compound; system; theory; normal-component kinetic energy of the leaving fragment at 120.48 fs [eV]; normal-component kinetic energy of the leaving fragment at 143.96 fs [eV]; normal-component kinetic energy of the leaving fragment at 170.73 fs [eV]; normal-component kinetic energy of the leaving fragment at 199.67 fs [eV]; normal-component kinetic energy of the leaving fragment at 229.71 fs [eV]; normal-component kinetic energy of the leaving fragment at 262.84 fs [eV]
monoclinic HfO2(-111), initially bare, with O replaced by 2 Br at 0.8 per nm²; recoil ejection of HfBr from the surface, one trajectory at a recoil energy of 20.61 eV, collective outward-normal kick to HfBr including bridging ligands, 6 Hf-O and 1 Br-Hf surface bonds, Hf 2.67 Å below the highest atom, 1.31 nm² cell, 0 K, departing species defined as the kicked atoms and any ligands hanging on them, excluding any that split off; r2SCAN molecular dynamics; 6.35; 5.28; 4.33; 3.62; 3.21; 3.43